Relaxed structures from a DFT study of the aqueous cleavage of the Al-N bond of Al(OH)2(H2O)-NHAl(OH)2(H2O) (a cluster model of AlN) by HF with H3O⁺; 3 further explicit waters, its parts already together

They can include metastable forms and fragments. Learned potentials proposed many of the starting structures.

The products' complex (2 Al, 1 F, 19 H, 1 N and 10 O atoms, charge +1, singlet), relaxed in B3LYP-D4 in a continuum of water:
33
pbc="F F F"
O 1.349 1.648 -1.638
Al 0.011 0.802 -0.746
O 1.158 -0.708 -0.281
O -0.577 -0.145 -2.384
N -1.274 2.272 -1.251
Al 0.095 -1.09 3.079
O 1.125 0.866 -4.14
O -1.526 -0.524 2.688
O 1.117 0.351 3.006
F 0.205 -1.869 4.592
O 0.355 1.69 0.944
O -1.43 -0.139 0.109
O 0.49 -2.217 1.765
O -1.381 -2.796 -0.144
H 2.233 1.602 -1.25
H 2.116 -0.56 -0.293
H -0.666 -1.111 -2.341
H -1.228 2.488 -2.251
H -2.25 2.04 -1.048
H 1.855 0.288 -4.411
H -1.896 0.188 3.227
H -0.008 0.065 -3.18
H 0.707 1.179 1.758
H 2.076 0.252 3.08
H 1.137 -2.916 1.935
H 0.953 -1.309 0.503
H 0.865 2.512 0.879
H -1.504 -0.143 1.116
H 1.398 1.248 -3.252
H -1.525 -1.106 -0.118
H -1.076 3.15 -0.762
H -0.742 -2.76 0.61
H -2.164 -3.251 0.202
